Within r2SCAN, AgZn6Al [P4/mmm] is found to have a resistivity–mean free path product along the worst axis of 9.48 ×10⁻¹⁶ Ω m².